Compound, Functional, Remark, Result
gas-phase oxygen atom transfer reaction RuOF4 + CO → RuF4 + CO2, ωB97X-D3(BJ), -, Ru-O distance (reacting bond in the first reactant) 1.58 Å; Ru-O Mayer bond order (reacting bond in the first reactant) 1.95; Hirshfeld charge on the Ru in the first reactant 1.00 e
gas-phase reaction between RhCl(PF3)2 and atomic H yielding Rh(PF3)2 and HCl by abstraction, r²SCAN-D4//ωB97X-D3(BJ), the same calculation in ωB97M-V missed its lab check on transition metals' reaction enthalpies, reaction enthalpy at 298 K -53.3 kJ/mol